DFT results

wurtzite aluminium nitride [P63mc, No. 186], V_N-Mg_Al pair, charge -1, spin 1/2, about Cs symmetry, nucleus: N with 4 Al at 1.88 to 1.90 Å, 1.9 Å from the atom with the most spin, mean of 2 alike
functional: DD-PBE0 on HSE06 geometries
a_iso(¹⁴N): 12.7 MHz
dipolar hyperfine coupling T of ¹⁴N (A∥ = A_iso + 2T): 1.13 MHz
C_Q(¹⁴N): 0.13 MHz
spin density integrated over the atom's Voronoi cell: 0.025 electrons